Computed values

In diffusion along the coincidence interface of Ir(111) with O-terminated α-quartz SiO2(0001), matched at 13:4 surface cells, rotated by 13.9°, SiO2 strained by -0.4% and -0.4% / RPBE (remark: the same calculation in r2SCAN missed its lab check; an idealized interface; metastable, as the host can rebuild around the defect; may depend on the cell's width) / Em of the In interstitial/interstitialcy along [-101] 1.47 eV / Em of the In interstitial/interstitialcy along [1-21] 1.47 eV